First-principles data

An F atom (bonded to Mo, and to Ti of the surface; one of 2 alike) of intact adsorbed MoF6 on bare anatase TiO2(101) (coverage 0.86 per nm²) was studied in r2SCAN ΔSCF on r2SCAN+rVV10 geometries (remark: not checked against measurements; at best metastable, as a reacted form is lower), where its core-level F 1s binding-energy shift (relative to F bonded to Mo in gaseous MoF6) equals -2.49 eV, its initial-state part of the F 1s shift (relative to F bonded to Mo in gaseous MoF6) equals -1.11 eV and its final-state (screening) part of the F 1s shift (relative to F bonded to Mo in gaseous MoF6) equals -1.38 eV.
the elementary step cyclo[CH(SiH<sub>3</sub>)CHCHCHCH]* → cyclo[CH(SiH<sub>2</sub>)CHCHCHCH]* + H* on NiSi(010) with mixed Ni/Si termination (lattice setting b < a < c) was studied in r2SCAN+rVV10//rev-vdW-DF2 (remark: not checked against measurements), where its reaction energy (each species adsorbed separately) equals -0.50 eV.
An In atom (neighbours O at 2.04, 2.14, 2.17 and 2.51 Å; H at 1.73 Å; nearest metal Ga at 3.22 Å; 1.73 Å from the defect) at an O vacancy holding two H (charge 0; as two H on metals; the missing O was bonded to 2 In and 1 Ga; nearest metals Ga at 1.7 Å, In at 2.2 Å, In at 2.2 Å, In at 3.6 Å and Ga at 3.7 Å) in amorphous In-Ga-O with In:Ga = 1:1 was studied in HSE06 on r2SCAN geometries (remark: such values missed their lab check, which had only other elements; a learned potential made the glass), where its quadrupole coupling C_Q of ¹¹⁵In equals -461 MHz and its field-gradient asymmetry η equals 0.23.
Within CCSD(T)//ωB97X-D3(BJ), the homogeneous gas reaction AlCl3 + GeH2 → Al(GeH2Cl)Cl2 (bond insertion) (remark: the same calculation in ωB97M-V missed its lab check on activation energies; its basis overbinds saddles with such heavy atoms, so the barrier is probably too low) is found to have a transition-state enthalpy at 298 K (relative to the separated reactants, singlet path, step 2 of 2) of -101.8 kJ/mol.
Within r²SCAN, Pt on Y's site in rhombohedral YOF [R-3m] is found to have a Bader charge of the Pt atom (defect charge +3) of 2.02 e, a Bader charge of the Pt atom (defect charge +2) of 1.85 e, a Bader charge of the Pt atom (defect charge 0) of 1.16 e, a Bader charge of the Pt atom (defect charge -1) of 0.82 e and a Bader charge of the Pt atom (defect charge -3) of -0.16 e.
a V_As centre in the near-interface region of Al<sub>2</sub>O<sub>3</sub> on cation-terminated In<sub>0.5</sub>Ga<sub>0.5</sub>As(001) (d = 4.9 Å into In<sub>0.5</sub>Ga<sub>0.5</sub>As, measured from interface 1 (Al<sub>2</sub>O<sub>3</sub> on the upper, cation-terminated (001) face of In<sub>0.5</sub>Ga<sub>0.5</sub>As)) was studied in TASK (remark: one site in one model; a metastable level in HSE06; includes a wider rearrangement of the stack; the same calculation in HSE06 missed its lab check), where its transition level above valence band of In0.5Ga0.5As (+1/0) equals 0.68 eV and its transition level above valence band of In0.5Ga0.5As (0/-1) equals 0.45 eV.
Within r2SCAN on HSE06 geometries, B on Mg's site next to a vacancy of Mg in MgO [Fm-3m] (charge 0, spin 1/2, about Cs symmetry, nucleus: O with 6 Mg at 2.08 to 2.14 Å, 2.93 Å from the atom with the most spin, mean of 2 alike) (remark: HSE06, which gave the structure, may spread the hole too far) is found to have a quadrupole coupling eQVzz/h of ¹⁷O of -0.64 MHz and a net spin on the atom (in its Voronoi cell) of 0.032 electrons.
Within RPBE//rev-vdW-DF2, the reaction IrCl(CO)3* + Al* → Ir(CO)3* + AlCl* on Al/Ir-terminated IrAl(110) precovered with 3.9 Al per nm² (periodic surface cell of 1.02 square nanometres) (remark: only an estimate, as no saddle converged; the clean surface's cell may differ in width; the clean surface's value is doubtful; the top lies below the separated reactants or products) is found to have an energy of the transition state less that on the clean surface, both relative to the gas of -0.37 eV.
the gas-phase dissociation Co(acac)(C2H4) → Co(acac) + C2H4 (acac: acetylacetonato) was studied in ωB97M-V//ωB97X-D3(BJ) (remark: not checked against measurements), where its bond dissociation energy at 0 K equals 1.59 eV.
Within HSE06 ΔSCF on r2SCAN geometries, a substitutional F impurity at the O site paired with a substitutional Sb impurity at the Ge site in tetragonal germanium dioxide (charge 0, atom: Sb with 5 O at 2.02 to 2.16 Å and 1 F at 2.35 Å, part of the defect) (remark: such values missed their lab check, which had only other elements) is found to have a core-level Sb 3d binding-energy shift (relative to Sb on Ge's site at charge +1) of -2.47 eV.
Within r2SCAN + one-dimensional multiphonon theory with HSE06 coupling, a substitutional As dopant paired with a Si self-interstitial in diamond cubic silicon [Fd-3m] (net magnetization 0 μB (q = +1), 1 μB (q = 0)) (remark: it has rearranged away from the named sites; one vibration describes it poorly; such values missed their lab check badly, and real capture can be far faster) is found to have a direct multiphonon capture cross-section at 300 K (hole capture at charge 0) of 2.7e-16 cm².
Hf on Zr's site next to N on O's site in monoclinic ZrO2 [P21/c] (charge +4, at a 3-fold site of O, C1 symmetry, local vibrational mode: the 2nd highest of 2, an asymmetric O-N-O stretch) was studied in r²SCAN (remark: its lab check passed, but had no case like this), where its isotope shift of the harmonic wavenumber (¹⁵N in place of ¹⁴N at the defect's N) equals -18.8 cm-1.
The reaction Si-O + HBr → Si-Br + H-O of one molecule with one Si-O bond in La<sub>2</sub>Si<sub>2</sub>O<sub>7</sub> (amorphous) (local geometry of one site selected for a low transition state: Si–O 1.66 Å, Si–O–Si 123°, 4 O nearest neighbours at the attacked Si, 2 Si at the leaving O) was studied in r2SCAN+rVV10 (remark: this method missed its lab check on reaction energies; a learned potential made the glass; other bonds change too; the search is unsure in glasses with a metal), where its reaction energy (from the free gas and the empty glass, negative if favourable) equals 0.32 eV.
Within PBEsol + harmonic transition-state theory on rescaled r2SCAN geometries and vibrations, Cl hopping between interstitial positions in WC (tungsten carbide) [P-6m2] (Cl on the C site with that C atom displaced, fastest direction (nearly isotropic), 1 bar each of HCl and H<sub>2</sub>, dilute limit, no compound formation) (remark: not checked against measurements; the small cell strains the interstitial, raising its energy; the small cell strains the saddle, raising its energy; a lower path may have been missed) is found to have a log10 of the permeability in atoms/(m s) (100 °C) of -169.9, a log10 of the permeability in atoms/(m s) (400 °C) of -86.5 and a log10 of the permeability in atoms/(m s) (800 °C) of -47.7.
Within GGA-PBEsol, an α-PbO<sub>2</sub>-type (TiO<sub>2</sub>)_16 cell with Sc occupying 1 and Sb occupying 1 of the Ti positions (most favorable arrangement found, no external stress) (remark: the same calculation in r2SCAN+rVV10 missed its lab check; these methods wrongly put other TiO2 phases below rutile; the α-PbO2-type cell's phonons weren't tested) is found to have an energy relative to the rutile phase of -22.7 meV per formula unit.
Within r2SCAN+rVV10, the etch step (*O)3Si(CH3) + HF(g) + H2O(g) → (*O)3SiF + CH4(g) + H2O(g) (HF replacing CH3, with H2O as the proton's relay) on α-cristobalite SiO<sub>2</sub>(101) at 4.9 Si-CH<sub>3</sub> groups/nm² (lateral cell size: 1.63 nm²) is found to have a highest occupied level of the slab (after the step, with any gaseous product gone, relative to vacuum) of -7.53 eV, a lowest unoccupied level of the slab (after the step, with any gaseous product gone, relative to vacuum) of -0.75 eV and a change in the cell's outward dipole (after the step, with any gaseous product gone, from the surface before the step) of -0.20 e Å.
Within r²SCAN, an O atom (bonded to 3 In; 2.75 Å from the defect) at interstitial H (charge -1; as a hydroxyl; nearest metals Ga at 2.5 Å, In at 2.6 Å, In at 2.7 Å, Ga at 2.8 Å and In at 3.5 Å) in amorphous In-Ga-O with In:Ga = 2:1 (remark: not checked against measurements; a learned potential made the glass; it may ionize in a larger cell; metals trap two of the electrons, and in HSE06 such forms are almost never as stable as charge +1; without the cell's charged background, about 0.2 eV higher per unit of positive charge; with the core hole its sign may differ) is found to have an initial-state O 1s binding-energy shift (relative to its element's mean in the defect-free film) of -0.58 eV and an initial-state O 1s binding-energy shift (relative to the same atom without the defect) of 0.08 eV.
SiHI<sub>2</sub> on the Si-terminated tetragonal WSi<sub>2</sub>(112) surface at an initial Br coverage of 6.4 atoms/nm² (periodic surface cell of 1.24 square nanometres) was studied in optB88-vdW//rev-vdW-DF2 (remark: the same calculation in rev-vdW-DF2 missed its lab check on clean surfaces; the surface itself rearranges; the layer rearranges into a higher form than its reference, and a lower one may exist; an adsorbed state may be short-lived; the layer has a lower arrangement that the search missed), where its change in adsorption energy from the clean surface (positive if weaker) equals 1.13 eV.
a free-standing HfO<sub>2</sub> slab (parent phase: monoclinic P21/c, orientation: (-111), cation layers: 6) (2 H<sub>2</sub>O adsorbed per face, 2 La for Hf and 1 O vacancy per 44 Å² cell, dopants in the second cation layer) was studied in r2SCAN on r2SCAN+rVV10 geometries (remark: not checked against measurements; sensitive to the arrangement of H), where its change on doping in the vacuum-level step (face near the dopants minus far face) equals -0.34 eV.
Within vdW-DF2, the WCl<sub>5</sub> adsorption complex on clean Cu(100) (molecular adsorption, coverage 0.99 nm⁻²) (remark: the same calculation in r2SCAN+rVV10 missed its lab check) is found to have an adsorption energy (negative if bound) of -1.41 eV.
Within rev-vdW-DF2, F diffusion along the coincidence interface of Rh(111) with two sheets of graphene (matched at 13:16 surface cells, rotated by 13.9°, graphene strained by -1.6% and -1.6%) (remark: the same calculation in r2SCAN missed its lab check; an idealized interface) is found to have an activation energy including any defect formation (along [-101]) of 0.35 eV, an activation energy including any defect formation (along [1-21]) of 0.35 eV, an activation energy in the easiest direction minus the bulk's of -2.02 eV and an activation energy in the easiest direction minus the bulk's, plus the segregation energy of -5.08 eV.
the reaction Ir(cod)(Cp)* → Ir(cod)* + (Cp)* on Ir(111) precovered with 7.4 O per nm² (1.61 nm² cell, cod: 1,5-cyclooctadiene) was studied in harmonic transition-state theory on optB88-vdW//rev-vdW-DF2 (remark: the same calculation in rev-vdW-DF2 missed its lab check on clean surfaces' barriers; DFT didn't follow the whole path; may be too fast, as any rise to the separated fragments isn't counted), where its log10 of the forward rate constant in s⁻¹ (200 °C) equals -3.3, its log10 of the forward rate constant in s⁻¹ (300 °C) equals -0.3 and its log10 of the forward rate constant in s⁻¹ (400 °C) equals 1.8.
Within r2SCAN+rVV10 with HSE06 band edges, the Li interstitial in ordered Mg<sub>0.5</sub>Zn<sub>0.5</sub>Se [P-4m2] (ordered alloy) (remark: a lower state may be missing) is found to have a highest stable charge of 1 e and a lowest stable charge of 0.00 e.
Within HSE, Ni on Si's site near the interface of pseudomorphic Si0.75Ge0.25 on Si(001) (2.1 Å from interface 1 on the Si<sub>0.75</sub>Ge<sub>0.25</sub> side, site with 4 Si neighbors) (remark: one site in one model) is found to have a transition level above valence band of Si (-1/-2) of 1.05 eV and a transition level below conduction band of Si (-1/-2) of 0.08 eV.
threefold-coordinated Si atom bonded to two Si and one O, close to the HfO<sub>2</sub>/Si(001) interface (0.4 Å into the Si from interface 1, the upper (001) face of Si against HfO2, total charge 0, reaction: Si-H + H′2 → Si-H′ + HH′) was studied in RPBE (remark: one path at one site in one model; the products have a lower arrangement; the same calculation in HSE06 missed its lab check), where its reverse barrier equals 1.85 eV and its reaction energy (final less initial state) equals 0.10 eV.
near-interfacial V_O defect containing 2 added H atoms, a-SiO<sub>2</sub> on a-InGaZnO<sub>4</sub> (5.6 Å deep in a-SiO<sub>2</sub>, measured from interface 2) was studied in r²SCAN (remark: one site in one model; not checked against measurements), where its binding energy (positive if bound) relative to 2 free H atoms (charge +2 before and after) equals 4.13 eV and its binding energy (positive if bound) relative to 2 free H atoms (charge 0 before and after) equals 5.29 eV.
Within rev-vdW-DF2, a single Pb adatom on bare GaN(10-10) (remark: the same calculation in r2SCAN+rVV10 missed its lab check on metal adatoms) is found to have an adsorption energy from the free atom (negative if bound) of -2.697 eV.
Mg on In's site next to P on In's site in zinc-blende InP [F-43m] (in its lowest form at each charge) was studied in r²SCAN, where its lowest principal value of the elastic dipole (positive if it expands the crystal) (charge -1, Fermi level at the valence band top) equals -9.6 eV, its middle principal value of the elastic dipole (positive if it expands the crystal) (charge -1, Fermi level at the valence band top) equals -9.3 eV and its highest principal value of the elastic dipole (positive if it expands the crystal) (charge -1, Fermi level at the valence band top) equals -0.1 eV.
Within r²SCAN, zinc interstitial in amorphous Nb<sub>2</sub>O<sub>5</sub> (charge: +2, configurational average over supercells) (remark: not checked against measurements; a learned potential made the glass) is found to have a barrier to migrate 10 Å from its lowest site of 1.14 eV.
Within ωB97X-D3(BJ), the gas-phase protolysis MoH2(EtCp)2 + CH3OH → MoH2(CH3O)(EtCp) + EtCpH (EtCpH: 1-ethylcyclopentadiene) is found to have an activation entropy at 298 K and 1 bar (from separated reactants, singlet path) of -180.7 J/(mol K) and a zero-point contribution to the activation enthalpy (from separated reactants, singlet path) of -7.0 kJ/mol.
Within r2SCAN+rVV10, an F atom (bonded to Mo, and to Hf of the surface; one of 3 alike) of intact adsorbed MoF6 on amorphous HfO2 with 6.7 F per nm² (coverage 0.84 per nm²) (remark: one small patch, and a learned potential made the glass; the surface is metastable, as it has a lower form; a bond of the surface opens) is found to have a bond length F-Mo of 2.05 Å, a bond length F-Hf (to the surface) of 2.20 Å and a height above the adsorbate-free surface's top heavy atom of -1.7 Å.
One triplet O2 molecule in CaMgSi<sub>2</sub>O<sub>6</sub> (amorphous) was studied in transition-state theory on rev-vdW-DF2 on r2SCAN+rVV10 geometries (remark: not checked against measurements; a learned potential made the glass; the search can miss sites where the gas takes an electron or reacts; uncertain by an order of magnitude or more; a real film may be far more permeable; in some cells a lower path may be missing, or what the saddle joins is unconfirmed, or one of the path's saddles is unconfirmed, so the barrier may be too low, or the top is approximate, as no saddle converged), where its log10 of the permeability in mol/(m s Pa) (dilute gas, 25 °C, median over 5 cells) equals -44.6, its log10 of the permeability in mol/(m s Pa) (dilute gas, 200 °C, median over 5 cells) equals -33.8, its log10 of the permeability in mol/(m s Pa) (dilute gas, 400 °C, median over 5 cells) equals -28.3 and its log10 of the permeability in mol/(m s Pa) (dilute gas, 900 °C, median over 5 cells) equals -22.6.